Calculated properties

When a Ga atom (bonded to 4 O; to 5 O without the defect; 3.17 Å from the defect) at an O vacancy holding one H (charge -1; as H on metal; the missing O was bonded to 2 In and 1 Ga; nearest metals Ga at 1.6 Å, In at 2.4 Å, In at 2.5 Å, Ga at 3.2 Å and Ga at 3.4 Å) in amorphous oxide of In and Ga in the atomic ratio 1:2 is calculated with r2SCAN (remark: not checked against measurements; a learned potential made the glass; metals trap two of the electrons, and in HSE06 such forms are almost never as stable as charge +1; includes a lasting rearrangement of the glass; without the cell's charged background, about 0.2 eV higher per unit of positive charge; with the core hole its sign may differ), the initial-state Ga 1s binding-energy shift (relative to its element's mean in the defect-free film) is -0.19 eV and the initial-state Ga 1s binding-energy shift (relative to the same atom without the defect) is -0.25 eV.
We ran r2SCAN on a Ga atom (bonded to 5 O; 3.97 Å from the defect) at interstitial H (charge -1; as a hydroxyl; nearest metals Ga at 2.6 Å, In at 2.7 Å, Ga at 2.8 Å, Ga at 2.9 Å and Ga at 3.2 Å) in amorphous oxide of In and Ga in the atomic ratio 1:5 (remark: not checked against measurements; a learned potential made the glass; metals trap two of the electrons, and in HSE06 such forms are almost never as stable as charge +1; includes a lasting rearrangement of the glass; without the cell's charged background, about 0.2 eV higher per unit of positive charge; with the core hole its sign may differ) and found that its initial-state Ga 1s binding-energy shift (relative to its element's mean in the defect-free film) is -0.28 eV and its initial-state Ga 1s binding-energy shift (relative to the same atom without the defect) is 0.15 eV.
When a Ga atom (bonded to 4 O; 3.53 Å from the defect) at an O vacancy with one H 2.0 Å away (charge -1; as H on metal; the missing O was bonded to 2 Ga and 2 Zn; the metals nearest to the vacant site are Ga at 1.5 Å, Zn at 1.6 Å, Ga at 2.0 Å, Zn at 2.7 Å and Zn at 2.8 Å) in amorphous oxide of Ga and Zn in the atomic ratio 2:1 is calculated with r2SCAN (remark: not checked against measurements; a learned potential made the glass; metals trap two of the electrons; without the cell's charged background, about 0.2 eV higher per unit of positive charge; with the core hole its sign may differ), the initial-state Ga 1s binding-energy shift (relative to its element's mean in the defect-free film) is -0.10 eV and the initial-state Ga 1s binding-energy shift (relative to the same atom without the defect) is -0.02 eV.
When a Ga atom (bonded to 4 O; 3.19 Å from the defect) at an O vacancy holding one H (charge +1; as H on metal; the missing O was bonded to 3 Ga; nearest metals Ga at 1.8 Å, Ga at 2.1 Å, Ga at 2.4 Å, Ga at 3.2 Å and Ga at 3.5 Å) in non-crystalline Ga2O3 is calculated with r2SCAN (remark: not checked against measurements; a learned potential made the glass; without the cell's charged background, about 0.2 eV higher per unit of positive charge; with the core hole its sign may differ), the initial-state Ga 1s binding-energy shift (relative to its element's mean in the defect-free film) is 0.24 eV and the initial-state Ga 1s binding-energy shift (relative to the same atom without the defect) is -0.12 eV.
We ran r2SCAN on a Ga atom (bonded to 3 O and 1 H; to 4 O without the defect; 1.43 Å from the defect) at an O vacancy with one H 2.1 Å away (charge -1; as H on metal; the missing O was bonded to 2 Ga and 1 Zn; the metals nearest to the vacant site are Ga at 1.4 Å, Ga at 1.4 Å, Zn at 1.9 Å, Ga at 3.8 Å and In at 3.8 Å) in low-density a-InGaZnO4 (ρ = 5.24 g/cm³) (remark: not checked against measurements; a learned potential made the glass; metals trap two of the electrons, and in HSE06 such forms are almost never as stable as charge +1; without the cell's charged background, about 0.2 eV higher per unit of positive charge; with the core hole its sign may differ) and found that its initial-state Ga 1s binding-energy shift (relative to its element's mean in the defect-free film) is 0.02 eV and its initial-state Ga 1s binding-energy shift (relative to the same atom without the defect) is 0.16 eV.
We ran r2SCAN on a Ga atom (bonded to 4 O; to 5 O without the defect; 2.02 Å from the defect) at an O vacancy (charge 0; the missing O was bonded to 3 Ga; nearest metals Ga at 1.4 Å, Ga at 1.6 Å, Ga at 2.0 Å, Ga at 2.8 Å and Zn at 3.1 Å) in amorphous oxide of Ga and Zn in the atomic ratio 5:1 (remark: not checked against measurements; a learned potential made the glass; with the core hole its sign may differ) and found that its initial-state Ga 1s binding-energy shift (relative to its element's mean in the defect-free film) is 0.64 eV and its initial-state Ga 1s binding-energy shift (relative to the same atom without the defect) is 0.48 eV.
We ran r2SCAN on a Ga atom (bonded to 4 O; 3.51 Å from the defect) at interstitial H (charge -1; as a hydroxyl; nearest metals Zn at 2.4 Å, Zn at 2.4 Å, Zn at 2.4 Å, Zn at 2.7 Å and Ga at 2.9 Å) in amorphous oxide of Ga and Zn in the atomic ratio 1:2 (remark: not checked against measurements; a learned potential made the glass; it may ionize in a larger cell; metals trap two of the electrons, and in HSE06 such forms are almost never as stable as charge +1; includes a lasting rearrangement of the glass; without the cell's charged background, about 0.2 eV higher per unit of positive charge; with the core hole its sign may differ) and found that its initial-state Ga 1s binding-energy shift (relative to its element's mean in the defect-free film) is -0.17 eV and its initial-state Ga 1s binding-energy shift (relative to the same atom without the defect) is 0.03 eV.
When a Ga atom (bonded to 4 O; 3.71 Å from the defect) at interstitial H (charge +1; as a hydroxyl; nearest metals Ga at 2.4 Å, Zn at 2.7 Å, Ga at 2.8 Å, Zn at 2.8 Å and Ga at 3.4 Å) in amorphous Ga-Zn oxide (Ga:Zn = 1:1) is calculated with r2SCAN (remark: not checked against measurements; a learned potential made the glass; without the cell's charged background, about 0.2 eV higher per unit of positive charge; with the core hole its sign may differ), the initial-state Ga 1s binding-energy shift (relative to its element's mean in the defect-free film) is -0.21 eV and the initial-state Ga 1s binding-energy shift (relative to the same atom without the defect) is 0.06 eV.